Computed values

ScPb2NbO6 (space group Amm2), -4.5% biaxial strain in the (100) plane by PBE => maximum distance from Sc to its first-shell neighbors 2.219 Å, εzz (z normal to the (100) plane) 3.303 %
orthorhombic Hf2ScKO6 (space group Amm2), at a pressure of 5 GPa by r2SCAN => maximum distance from Sc to its first-shell neighbors 1.976 Å, ΔV/V0 -3.031 %